1. BaSiTe3 (P-1, no. 2): r2SCAN+rVV10 O2 uptake by weight in the first reaction step 2.9 %